First-principles data

Within DFT (PBEsol), rhombohedral SrAl2PtO6 [#148] is found to have a ΔH_f of -2.40 eV per atom.
Within DFT (PBEsol), monoclinic Ag2ZnGeSe2Te2 [#5] is found to have a ΔH_f of -0.17 eV per atom.
tetragonal LuGaSn2 [#129] was studied in hybrid DFT (HSE06) (remark: doubtful: it includes the strain energy of another functional's geometry), where its ΔH_f equals -0.35 eV per atom.
orthorhombic VNiSi [#62] was studied in rSCAN (remark: doubtful: it includes the strain energy of another functional's geometry), where its ΔH_f equals -0.60 eV per atom.
rhombohedral MgSn2As2 [#166] was studied in PBEsol+SOC (remark: doubtful: it includes the strain energy of another functional's geometry), where its ΔH_f equals -0.25 eV per atom.
orthorhombic NbRu6Si5 [#65] was studied in PET-OMat-S (machine-learned potential), where its ΔH_f equals -0.53 eV per atom.
Within r2SCAN+D3(BJ), Al5As4Bi [I-4] is found to have a ΔH_f of -0.45 eV per atom.
Within DFT (PBEsol), trigonal Ni4CuIn5 [#156] is found to have a ΔH_f of 0.11 eV per atom.